First-principles data

| Compound | Symmetry | System | Functional | Result |
|---|---|---|---|---|
| Bi$_{2}$BaO$_{4}$ | #12 | 2D sheet, number of layers: 1 | r²SCAN+D3(BJ) | average nearest-neighbor distance 2.146 Å; vertical height h between the lowest and highest atoms 7.070 Å; unit-cell parameter a 4.419 Å; unit-cell parameter b 6.094 Å |
| GaRhVTi | #216 | (110) facet, 10.8 Å thin film | r2SCAN | average nearest-neighbor distance 2.579 Å; extent of the slab's atomic coordinates along the surface normal 8.883 Å; shortest interatomic distance 2.476 Å |